Simulation summary

r2SCAN gives an O atom (bonded to 3 Ga; 3.02 Å from the defect) at interstitial H (charge -1; as a hydroxyl; nearest metals In at 2.5 Å, In at 2.7 Å, Ga at 2.9 Å, In at 3.0 Å and Ga at 3.0 Å) in amorphous InGaZnO4 of low density (5.53 g/cm³) (remark: not checked against measurements; a learned potential made the glass; it may ionize in a larger cell; metals trap two of the electrons, and in HSE06 such forms are almost never as stable as charge +1; without the cell's charged background, about 0.2 eV higher per unit of positive charge; with the core hole its sign may differ) a ΔEB(O 1s, initial state) with respect to the pristine-film O average of 0.35 eV and an O 1s BE shift (initial state only, same atom, defective minus pristine) of 0.18 eV.